First-principles data

compound, space group, system, theory, result
Cu2GeTe1.467S1.533, Imm2, random solid solution, r²SCAN+rVV10, energy of formation -0.2 eV/atom
B2 Mo1 Ni1 W1(011) surface, Imm2, "outermost layer MoB, subsurface WB", DFT-r2SCAN, work function 4.0 eV